DFT results

Within DFT (r2SCAN), a MoPt3Si4(0 0 1) slab (No. 62) (terminated by Si over Pt) is found to have an E_vac − EF of 4.76 eV.